DFT results

TiTaPtAl<sub>5</sub> (space group P4/mmm) | optB88-vdW (remark: doubtful: it includes the strain energy of another functional's geometry) | heat of formation -0.4 eV atom⁻¹
Ga<sub>4</sub>AlN<sub>5</sub> (space group R3m) | PBEsol | heat of formation -0.8 eV atom⁻¹
KLi<sub>2</sub>BN<sub>2</sub> (space group I4/mmm) | r2SCAN+D3(BJ) (remark: doubtful: it includes the strain energy of another functional's geometry) | heat of formation -0.9 eV atom⁻¹
Ba<sub>3</sub>SnO (space group Imma) | WC | heat of formation -1.7 eV atom⁻¹
Mg<sub>3</sub>Zn<sub>3</sub>S<sub>2</sub>Se<sub>2</sub>Te<sub>2</sub> (space group C2) | r2SCAN | heat of formation -1.1 eV atom⁻¹
InAl2Sn (space group Fm-3m) | MS-PBEl | heat of formation 0.2 eV atom⁻¹
WNbSi (space group Pmmn) | PBEsol | heat of formation -0.4 eV atom⁻¹
Cu<sub>2</sub>InAlS<sub>4</sub> (space group I-42m) | PBEsol | heat of formation -0.7 eV atom⁻¹
NaLi<sub>2</sub>As (space group R3m) | PET-OMat-S (machine-learned potential) | heat of formation -0.6 eV atom⁻¹
LaAgO (space group P4/nmm) | r2SCAN | heat of formation -2.1 eV atom⁻¹
tetragonal Ba2HFBr2 (space group P-4m2, tetragonal) | RPA@r2SCAN | heat of formation -2.6 eV atom⁻¹
SrY<sub>2</sub>F<sub>8</sub> (space group C2/m) | PBEsol | heat of formation -4.1 eV atom⁻¹
Hf<sub>2</sub>ZrTe<sub>3</sub>H<sub>6</sub> (space group Cm) | r2SCAN | heat of formation -0.6 eV atom⁻¹
GaAl<sub>2</sub>N<sub>2</sub>Sb (space group P2<sub>1</sub>) | N12 | heat of formation -0.4 eV atom⁻¹
AlGa<sub>11</sub> (space group Cm) | r2SCAN+SOC | heat of formation 0.1 eV atom⁻¹
In<sub>3</sub>GaAs<sub>2</sub>Sb<sub>2</sub> (space group Pmm2) | PBEsol | heat of formation -0.1 eV atom⁻¹
NbCo3Si4 (space group R3) | RPA@r2SCAN | heat of formation -0.2 eV atom⁻¹
BaPb<sub>2</sub>O<sub>3</sub> (space group Immm) | PBEsol | heat of formation -1.6 eV atom⁻¹
MgPbSSe (space group P4/mmm) | LDA | heat of formation -0.8 eV atom⁻¹
Zn<sub>2</sub>GeO<sub>4</sub> (space group Imma) | PBEsol | heat of formation -1.6 eV atom⁻¹
YAgNiGe<sub>2</sub> (space group I-4m2) | WC (remark: doubtful: it includes the strain energy of another functional's geometry) | heat of formation -0.5 eV atom⁻¹
InGa5Te4 (space group Cm) | r2SCAN | heat of formation -0.2 eV atom⁻¹
Sc<sub>4</sub>SnSiO<sub>4</sub> (space group Cmmm) | HSE06 | heat of formation -2.5 eV atom⁻¹
IrPtCuGa (space group F-43m) | optB88-vdW | heat of formation -0.2 eV atom⁻¹
MoCuNi2 (space group Pmm2) | MACE-MPA-0 (machine-learned potential) | heat of formation 0.1 eV atom⁻¹
Mg<sub>6</sub>IrCu<sub>2</sub> (space group P-3m1) | AM05 | heat of formation 0.0 eV atom⁻¹
In<sub>4</sub>GaP<sub>4</sub>As (space group I-4m2) | HSE06 | heat of formation -0.4 eV atom⁻¹
CaIrB (space group P-6m2) | HSE06 (remark: doubtful: it includes the strain energy of another functional's geometry) | heat of formation -0.5 eV atom⁻¹
WNbGe2Si2 (space group Cm) | WC (remark: doubtful: it includes the strain energy of another functional's geometry) | heat of formation -0.3 eV atom⁻¹
monoclinic SrTiP2O8 (space group C2/m, monoclinic) | mBEEF | heat of formation -3.1 eV atom⁻¹
CuSc<sub>3</sub>As<sub>2</sub>Te<sub>2</sub> (space group P-4m2) | optB88-vdW (remark: doubtful: it includes the strain energy of another functional's geometry) | heat of formation -0.8 eV atom⁻¹
YScRuAg (space group P4mm) | PBEsol | heat of formation -0.4 eV atom⁻¹